## BiHfCl7 in Pmc21
rev-vdW-DF2 results
magnetic moment per atom: 0.00 μ_B/atom

## SrAu5Al2As in P21/m
r2SCAN results
atomic volume: 20.1 Å³ per atom